Calculated properties

TiTaPt₂Al₄ (Pmm2, No. 25) by GGA-PBEsol → density of states within about 0.4 eV of the Fermi level 0.652 states/eV per atom